fluorinated monoclinic HfO2(-111) with a surface F density of 18.3 × 10¹⁴ cm⁻², surface F atom (bonded to 2 Hf; 2.6 Å below the adsorbate-free surface's top heavy atom; one of 3 alike) beside intact adsorbed Sn(NMe2)4, coverage 0.76 per nm²
functional: r2SCAN+rVV10
remark: the surface is metastable, as it has a lower form; a bond of the surface opens
F-Hf bond length (min): 2.09 angstrom
maximum F–Hf bond length: 2.16 angstrom